crystal & case & functional & remark & result \\
\hline
amorphous oxide with a metal composition of In:Ga:Zn = 1:1:2 & O atom (bonded to 2 In and 2 Zn; 3.53 Å from the defect) at an O vacancy holding two H (charge +2; as one H on metal and a hydroxyl; the missing O was bonded to 1 In and 3 Zn; nearest metals Zn at 2.0 Å, Zn at 2.0 Å, In at 2.1 Å, Zn at 2.4 Å and Zn at 3.6 Å) & DFT-r2SCAN & such values missed their lab check; a learned potential made the glass & ¹⁷O NMR quadrupolar coupling parameter C_Q -2.53 MHz; quadrupolar asymmetry 0.43 \\
a-InGaZnO₄ (low density, 4.75 g/cc) & O atom (bonded to 1 In, 1 Ga and 1 Zn; 3.37 Å from the defect) at an O vacancy holding one H (charge +1; as H on metal; the missing O was bonded to 3 In; nearest metals In at 2.2 Å, In at 2.2 Å, In at 3.0 Å, Zn at 3.2 Å and In at 3.7 Å) & HSE06 on r2SCAN geometries & such values missed their lab check; a learned potential made the glass & ¹⁷O NMR quadrupolar coupling parameter C_Q 6.04 MHz \\
amorphous In-Ga-Zn oxide (In:Ga:Zn = 3:2:1) & O atom (bonded to 2 In and 1 Ga; 2.91 Å from the defect) at an O vacancy holding one H (charge +1; as H on metal; the missing O was bonded to 2 In, 1 Ga and 1 Zn; nearest metals Ga at 1.9 Å, Zn at 2.5 Å, In at 2.7 Å, In at 3.1 Å and In at 3.6 Å) & HSE06 on r2SCAN geometries & such values missed their lab check; a learned potential made the glass & ¹⁷O NMR quadrupolar coupling parameter C_Q 5.33 MHz \\
amorphous oxide with a metal composition of In:Ga:Zn = 1:1:4 & O atom (bonded to 1 Ga and 3 Zn; 3.63 Å from the defect) at interstitial H (charge +1; as a hydroxyl; nearest metals Zn at 2.5 Å, Zn at 2.5 Å, Zn at 2.6 Å, Zn at 2.7 Å and Ga at 3.2 Å) & DFT-r2SCAN & such values missed their lab check; a learned potential made the glass & ¹⁷O NMR quadrupolar coupling parameter C_Q 1.96 MHz; quadrupolar asymmetry 0.55 \\
amorphous oxide with a metal composition of In:Ga:Zn = 3:1:2 & O atom (bonded to 2 In and 1 Ga; to 3 In and 1 Ga without the defect; 2.89 Å from the defect) at interstitial H (charge +1; as a hydroxyl; nearest metals In at 2.6 Å, In at 2.7 Å, Ga at 2.9 Å, In at 3.0 Å and Ga at 3.1 Å) & LAK on r2SCAN geometries & such values missed their lab check; a learned potential made the glass & ¹⁷O NMR quadrupolar coupling parameter C_Q -3.82 MHz \\
amorphous In-Ga oxide (In:Ga = 2:1) & O atom (bonded to 2 In and 1 Ga; 2.69 Å from the defect) at interstitial H (charge -1; as H on metal; nearest metals Ga at 1.8 Å, In at 1.8 Å, In at 2.9 Å, Ga at 3.0 Å and Ga at 3.3 Å) & HSE06 on r2SCAN geometries & such values missed their lab check; a learned potential made the glass; usually not the lowest form at this charge & ¹⁷O NMR quadrupolar coupling parameter C_Q 5.01 MHz \\
amorphous oxide with a metal composition of In:Ga:Zn = 1:3:6 & O atom (bonded to 2 Ga and 1 Zn; 3.93 Å from the defect) at an O vacancy holding one H (charge +1; as H on metal; the missing O was bonded to 1 Ga and 3 Zn; nearest metals Ga at 1.7 Å, Zn at 2.1 Å, Zn at 2.4 Å, Zn at 2.8 Å and Zn at 3.3 Å) & LAK on r2SCAN geometries & such values missed their lab check; a learned potential made the glass & ¹⁷O NMR quadrupolar coupling parameter C_Q 4.62 MHz \\
amorphous oxide with a metal composition of In:Ga:Zn = 4:2:3 & O atom (bonded to 1 In and 2 Ga at 1.82 to 2.09 Å), defect-free, quenched sample 5 & HSE06 on r2SCAN geometries & such values missed their lab check; a learned potential made the glass & ¹⁷O NMR quadrupolar coupling parameter C_Q 6.02 MHz \\
amorphous In2O3 & O atom (bonded to 4 In; 3.57 Å from the defect) at interstitial H (charge -1; as H on metal; nearest metals In at 1.9 Å, In at 2.0 Å, In at 2.9 Å, In at 3.0 Å and In at 3.2 Å) & LAK on r2SCAN geometries & such values missed their lab check; a learned potential made the glass; usually not the lowest form at this charge & ¹⁷O NMR quadrupolar coupling parameter C_Q 2.55 MHz \\
amorphous oxide with a metal composition of In:Ga:Zn = 1:2:1 & O atom (bonded to 1 In, 2 Ga and 1 Zn; to 1 In and 2 Ga without the defect; 3.94 Å from the defect) at an O vacancy (charge +2; the missing O was bonded to 3 In; nearest metals In at 2.3 Å, In at 2.5 Å, In at 2.7 Å, Ga at 3.3 Å and Ga at 3.9 Å) & LAK on r2SCAN geometries & such values missed their lab check; a learned potential made the glass & ¹⁷O NMR quadrupolar coupling parameter C_Q -4.12 MHz \\
a-InGaO (In:Ga = 1:2) & O atom (neighbours Ga at 1.89 Å (which has 4 O), Ga at 2.02 Å (5 O), In at 2.14 Å (5 O), In at 2.57 Å (5 O), In at 2.60 Å (6 O); 2.68 Å from the defect) at an O vacancy holding one H (charge -1; as H on metal; the missing O was bonded to 4 In; nearest metals In at 2.0 Å, In at 2.1 Å, In at 2.2 Å, In at 2.8 Å and Ga at 3.3 Å) & DFT-r2SCAN & such values missed their lab check; a learned potential made the glass; metals trap two of the electrons, and in HSE06 such forms are almost never as stable as charge +1 & ¹⁷O NMR quadrupolar coupling parameter C_Q 2.73 MHz; quadrupolar asymmetry 0.40 \\
amorphous oxide with a metal composition of In:Ga:Zn = 1:3:2 & O atom (bonded to 1 In, 1 Ga and 2 Zn; 2.45 Å from the defect) at an O vacancy holding one H (charge -1; as H on metal; the missing O was bonded to 3 Ga and 1 Zn; nearest metals Ga at 2.0 Å, Ga at 2.2 Å, Ga at 2.4 Å, Zn at 2.4 Å and Ga at 3.0 Å) & HSE06 on r2SCAN geometries & such values missed their lab check; a learned potential made the glass; it may ionize in a larger cell; metals trap two of the electrons, and in HSE06 such forms are almost never as stable as charge +1; includes a lasting rearrangement of the glass & ¹⁷O NMR quadrupolar coupling parameter C_Q 1.51 MHz \\
a-InGaO (In:Ga = 1:1) & O atom (bonded to 1 In and 2 Ga; 3.75 Å from the defect) at interstitial H (charge -1; as a hydroxyl; nearest metals Ga at 2.3 Å, In at 2.5 Å, In at 2.8 Å, In at 3.1 Å and In at 3.4 Å) & DFT-r2SCAN & such values missed their lab check; a learned potential made the glass; metals trap two of the electrons, and in HSE06 such forms are almost never as stable as charge +1; includes a lasting rearrangement of the glass & ¹⁷O NMR quadrupolar coupling parameter C_Q 4.59 MHz; quadrupolar asymmetry 0.59 \\
amorphous oxide with a metal composition of In:Ga:Zn = 2:1:1 & O atom (bonded to 2 In, 1 Ga and 1 Zn at 1.85 to 2.46 Å), defect-free, quenched sample 6 & DFT-r2SCAN & such values missed their lab check; a learned potential made the glass & ¹⁷O NMR quadrupolar coupling parameter C_Q -2.04 MHz; quadrupolar asymmetry 0.79 \\
amorphous In-Ga-Zn oxide (In:Ga:Zn = 2:2:1) & O atom (bonded to 1 Ga and 2 Zn at 1.88 to 2.03 Å), defect-free, quenched sample 1 & r2SCAN with semicore states & such values missed their lab check; a learned potential made the glass & ¹⁷O NMR quadrupolar coupling parameter C_Q -3.25 MHz \\
a-InGaO (In:Ga = 3:1) & O atom (bonded to 2 In and 1 Ga at 1.78 to 2.08 Å), defect-free, quenched sample 4 & LAK on r2SCAN geometries & such values missed their lab check; a learned potential made the glass & ¹⁷O NMR quadrupolar coupling parameter C_Q 5.38 MHz \\
a-InGaO (In:Ga = 1:5) & O atom (bonded to 1 In and 2 Ga at 1.84 to 2.11 Å), defect-free, quenched sample 1 & HSE06 on r2SCAN geometries & such values missed their lab check; a learned potential made the glass & ¹⁷O NMR quadrupolar coupling parameter C_Q 5.84 MHz \\
a-GaZnO (Ga:Zn = 1:2) & O atom (bonded to 2 Ga and 1 Zn; to 2 Ga and 2 Zn without the defect; 2.34 Å from the defect) at interstitial H (charge +1; as a hydroxyl; nearest metals Zn at 2.5 Å, Zn at 2.5 Å, Zn at 2.7 Å, Zn at 2.9 Å and Zn at 3.2 Å) & HSE06 on r2SCAN geometries & such values missed their lab check; a learned potential made the glass; includes a lasting rearrangement of the glass; the sign means little, as η is near 1 & ¹⁷O NMR quadrupolar coupling parameter C_Q -3.67 MHz \\
amorphous Ga-Zn oxide (Ga:Zn = 1:5) & O atom (bonded to 3 Zn; 3.86 Å from the defect) at an O vacancy (charge +2; the missing O was bonded to 4 Zn; nearest metals Zn at 1.9 Å, Zn at 2.4 Å, Zn at 2.7 Å, Zn at 2.8 Å and Ga at 3.1 Å) & LAK on r2SCAN geometries & such values missed their lab check; a learned potential made the glass; includes a lasting rearrangement of the glass & ¹⁷O NMR quadrupolar coupling parameter C_Q 4.71 MHz \\
amorphous oxide with a metal composition of In:Ga:Zn = 2:1:2 & O atom (neighbours Ga at 1.80 Å (which has 4 O), Ga at 1.89 Å (3 O), Zn at 1.95 Å (5 O); 3.0 Å from the defect) at an O vacancy holding one H (charge -1; as H on metal; the missing O was bonded to 1 In, 1 Ga and 2 Zn; nearest metals Ga at 1.5 Å, In at 1.9 Å, Zn at 2.2 Å, In at 3.0 Å and In at 3.6 Å) & HSE06 on r2SCAN geometries & such values missed their lab check; a learned potential made the glass; metals trap two of the electrons, and in HSE06 such forms are almost never as stable as charge +1 & ¹⁷O NMR quadrupolar coupling parameter C_Q 5.05 MHz; quadrupolar asymmetry 0.47 \\
amorphous oxide with a metal composition of In:Ga:Zn = 5:1:3 & O atom (bonded to 3 In and 1 Zn; 2.94 Å from the defect) at an O vacancy holding two H (charge +2; as one H on metal and a hydroxyl; the missing O was bonded to 2 In and 1 Zn; nearest metals In at 2.0 Å, In at 2.1 Å, Zn at 2.3 Å, In at 3.2 Å and Zn at 3.3 Å) & DFT-r2SCAN & such values missed their lab check; a learned potential made the glass & ¹⁷O NMR quadrupolar coupling parameter C_Q 1.84 MHz; quadrupolar asymmetry 0.73 \\
a-InZnO (In:Zn = 1:3) & O atom (bonded to 2 In and 2 Zn at 1.98 to 2.20 Å), defect-free, quenched sample 2 & r2SCAN with semicore states & such values missed their lab check; a learned potential made the glass & ¹⁷O NMR quadrupolar coupling parameter C_Q 1.34 MHz \\